First-principles data

r2SCANh gives Ca2 O6 Ti1 W1 [P2₁/c, #14] a magnetic moment of 0.0 μB/atom.
r²SCAN gives raspite-type PbWO₄ a magnetic moment of 0.0 μB/atom.